| formula | space group | method | cell volume per atom [A^3/atom] |
|---|---|---|---|
| HfV2N3 | P21/m, monoclinic | GGA-PBEsol | 9.6 |